First-principles data

aqueous [Cr(CH3N5)2(OH)2(H2O)2]⁺, octahedral, quartet, ligand bound by 2 ring N, protonated at ring N ×2; ligand, in any protonation state: 5-aminotetrazolate by B3LYP-D4/C-PCM with 12 explicit outer waters => average Cr–N(ring) bond length 2.103 Å, average Cr–OH bond length 1.927 Å, average Cr–OH₂ bond length 2.026 Å, number of H-bonds donated to outer-shell waters 6, no. of H-bonds accepted from outer H₂O 4